Simulation summary

According to r2SCAN+rVV10, Th4Ge3Bi in R-3m has a shear modulus of 49 GPa and a Young's modulus of 125 GPa.

According to r2SCAN, Ir4SnSb3 in Pmmn has a shear modulus of 70 GPa and a Young's modulus of 186 GPa.

According to r2SCAN+rVV10, the strontium tin arsenide SrSnAs<sub>2</sub> in C2/c has a shear modulus of 22 GPa and a Young's modulus of 57 GPa.

According to r2SCAN+U, FeCrO(PO4) in C2/c has a shear modulus of 83 GPa and a Young's modulus of 212 GPa.

At the PBEsol level, the silver mercury aluminum oxide AgHg<sub>2</sub>AlO<sub>4</sub> in P2/c shows a shear modulus of 10 GPa and a Young's modulus of 29 GPa.

At the r2SCAN level, Be2TeSe in Pna21 shows a shear modulus of 49 GPa and a Young's modulus of 118 GPa.

At the r2SCAN level, FeB<sub>2</sub> (iron diboride) in R-3m shows a shear modulus of 203 GPa and a Young's modulus of 469 GPa.

At the r2SCAN level, Mo2Pd in C2/m shows a shear modulus of 87 GPa and a Young's modulus of 232 GPa.

At the r2SCAN level, the lithium nickel oxide Li<sub>2</sub>Ni<sub>23</sub>O<sub>24</sub> in P2/m shows a shear modulus of 88 GPa and a Young's modulus of 231 GPa.

According to r2SCAN, the scandium hafnium niobium nitride Sc<sub>2</sub>Hf<sub>5</sub>NbN<sub>8</sub> in I4/mmm has a shear modulus of 173 GPa and a Young's modulus of 428 GPa.

At the r2SCAN level, ZrTiB4 in P6/mmm shows a shear modulus of 251 GPa and a Young's modulus of 564 GPa.

At the r2SCAN level, CuMo<sub>2</sub>SbO<sub>8</sub> in C2/c shows a shear modulus of 41 GPa and a Young's modulus of 104 GPa.

According to r2SCAN, the platinum bismuth antimonide Pt<sub>4</sub>Bi<sub>3</sub>Sb<sub>5</sub> in R3 has a shear modulus of 54 GPa and a Young's modulus of 138 GPa.

At the r2SCAN+rVV10 level, cubic Y2O3 in Ia-3 shows a shear modulus of 66 GPa and a Young's modulus of 173 GPa. In the lab, it shows a shear modulus of 66.3 GPa (cubic) and a Young's modulus of 173 GPa (polycrystal, 293 K).

At the r2SCAN level, the copper oxide Cu<sub>11</sub>O<sub>3</sub> in Cmme shows a shear modulus of 12 GPa and a Young's modulus of 35 GPa.

At the r2SCAN+rVV10 level, Ba<sub>3</sub>Pb<sub>6</sub>Te<sub>2</sub>Se<sub>7</sub> in P-31m shows a shear modulus of 25 GPa and a Young's modulus of 64 GPa.

According to r2SCAN, the barium tungsten oxide Ba<sub>2</sub>WO<sub>5</sub> in Pnma has a shear modulus of 48 GPa and a Young's modulus of 122 GPa.

At the r2SCAN level, the Ti-Hg-Ga compound TiHgGa<sub>2</sub> in P4/mmm shows a shear modulus of 42 GPa and a Young's modulus of 112 GPa.

According to r2SCAN, the barium tantalum oxide Ba<sub>3</sub>Ta<sub>4</sub>O<sub>12</sub> in I4/mmm has a shear modulus of 114 GPa and a Young's modulus of 289 GPa.

At the r2SCAN level, Hf<sub>4</sub>CN<sub>3</sub> in Pm-3m shows a shear modulus of 188 GPa and a Young's modulus of 460 GPa.

At the r2SCAN level, Zr<sub>5</sub>Sb<sub>3</sub>N in P6<sub>3</sub>/mcm shows a shear modulus of 66 GPa and a Young's modulus of 169 GPa.

At the r2SCAN level, Zn2Be3Si5N10 in I-4 shows a shear modulus of 157 GPa and a Young's modulus of 382 GPa.

According to r2SCAN+U+rVV10, Cu(HSO<sub>4</sub>)<sub>2</sub> (copper(II) hydrogen sulfate) in P-1 has a shear modulus of 18 GPa and a Young's modulus of 45 GPa.

At the r2SCAN level, Ta<sub>4</sub>CN<sub>3</sub> in P-6m2 shows a shear modulus of 232 GPa and a Young's modulus of 567 GPa.

At the r2SCAN+rVV10 level, Pb<sub>3</sub>Se<sub>2</sub>S in Pmmn shows a shear modulus of 30 GPa and a Young's modulus of 77 GPa.

At the r2SCAN level, the gallium aluminum oxide GaAl<sub>5</sub>O<sub>9</sub> in C2/m shows a shear modulus of 106 GPa and a Young's modulus of 271 GPa.

According to r2SCAN, HfNbO₃N in P2₁ has a shear modulus of 110 GPa and a Young's modulus of 283 GPa.

At the r2SCAN level, the zinc aluminum chromium oxide ZnAlCrO<sub>4</sub> in P4<sub>1</sub>22 shows a shear modulus of 95 GPa and a Young's modulus of 246 GPa.

At the r2SCAN+rVV10 level, Nd2B2C2TeSe in Aea2 shows a shear modulus of 55 GPa and a Young's modulus of 132 GPa.

According to r2SCAN, the V-W compound VW<sub>4</sub> in I4/m has a shear modulus of 134 GPa and a Young's modulus of 350 GPa.

According to r2SCAN, the Mo-Ir-Pt compound MoIr<sub>2</sub>Pt<sub>6</sub> in P-31m has a shear modulus of 112 GPa and a Young's modulus of 299 GPa.

According to r2SCAN, the Ta-W-Co-Sn compound TaWCoSn in I4/mmm has a shear modulus of 80 GPa and a Young's modulus of 205 GPa.